formula	space group	case	method	remark	result
Cr$_2$Mn$_3$Al	#123	P = 5 GPa	PBEsol	-	average volume per atom 10.9 Å³/atom
LaSnN$_2$I	#11	P = 2 GPa	PBEsol	-	average volume per atom 22.4 Å³/atom
In$_2$S$_2$BrI	#25	-	r2SCAN+rVV10	doubtful	electron band mass 0.79 m_e
Ag$_4$NiAu	#123	using the Rh$_4$NiAu cell parameters	PBEsol	without LO-TO splitting	top zone-centre optical mode 292 1/cm
BaCa	#123	-	MACE-MPA-0 (machine-learned potential)	-	average volume per atom 51.4 Å³/atom
TiSi$_4$C$_5$	#119	-	mBEEF	doubtful	electron band mass 1.92 m_e
Al5P3AsSb	R3m	-	PET-OMat-S (machine-learned potential)	-	lowest optical phonon frequency at Γ (imaginary shown as negative) 44.22 1/cm
KMnF$_2$Cl$_2$	#123	-	HSE06	-	computed band gap 0.00 eV